At the MACE-MPA-0 (machine-learned potential) level, the (001) face of Sc₄AsSe₄ (I4/m, tetragonal) (10.8 Å thick film) shows a surface energy γ of 0.38 J m⁻². At the DFT-PBEsol level, O_N in HfTi₃C₂N₂ (R-3m, rhombohedral) (1 out of 8) shows an electronic density of states near the Fermi level (within about 0.4 eV) of 0.335 states/eV per atom. At the HSE03 level, the (110) face of Ti-Nb-Mo compound TiNb₂Mo₃ (P4/mmm, tetragonal) (6.7 Å thick film) (remark: doubtful) shows an electronic density of states near the Fermi level (within about 0.2 eV) of 0.814 states/eV per atom. At the DFT-r2SCAN level, Cᵢ⁰ in Hf-Fe compound HfFe₅ (F-43m, cubic) (24 atoms per supercell) shows a maximum host-atom displacement Δr_max of 0.383 Å. According to DFT (LDA), the (100) face of Sr-Mg-Pd-Ga compound SrMgPd₂Ga (I-4m2, tetragonal) (6.3 Å thick film) has a WF of 3.85 eV. At the DFT-PBEsol level, the Ti-Ta-Co compound TiTaCo₂ (P4/mmm, tetragonal) shows an electronic density of states near the Fermi level (within about 0.2 eV) of 0.802 states/eV per atom, a mean Fermi velocity ⟨vF⟩ of 3.053 10⁵ m/s, a modulus of rigidity (Hill average) of 79.67 GPa, an E_Hill of 213.7 GPa, a single-crystal elastic constant C11 of 348.4 GPa and a single-crystal elastic constant C12 of 156.4 GPa. According to mBEEF, the Co-Ni-Al compound CoNiAl (I4₁md, tetragonal) has an electronic density of states near the Fermi level (within about 0.4 eV) of 0.526 states/eV per atom, a spin polarisation of the electronic states near the Fermi level of -19.40 % and a largest local spin magnetic moment μ_spin of 1.685 Bohr magnetons. According to DFT-HSE06, the Zr-V-Cu compound Zr₂VCu₃ (R-3m, rhombohedral) has a volume of 16.2 Å^3/atom.